DFT results

crystal; space group; system; method; remark; ³⁵Cl isotropic hyperfine coupling constant [MHz]; anisotropic ³⁵Cl hyperfine parameter b (A∥ = a + 2b) [MHz]
4H-SiC; P63mc; Cl on C's site next to vanadium (V, which isn't a vacancy) on Si's site, 4H polytype, charge -1, spin 3/2, on the hexagonal site of C and the hexagonal site of Si, about Cs symmetry, nucleus: Cl with 2 Si at 2.19 to 2.20 Å and 1 V at 2.34 Å, part of the defect, 2.34 Å from the atom with the most spin; PBEsol on HSE06 geometries; "the isotropic part lacks core polarization; in a test radical the isotropic part was over 25% off the all-electron value"; 7.40; 0.94
alpha-Al2O3; R-3c; Cl on O's site next to Cl on O's site, charge +1, spin 1/2, about C1 symmetry, nucleus: Cl with 3 Al at 2.13 to 2.31 Å, part of the defect, 2.79 Å from the atom with the most spin; HSE06; "this charge is never the stable one; the isotropic part lacks core polarization; in a test radical the isotropic part was over 25% off the all-electron value"; 2.05; 0.15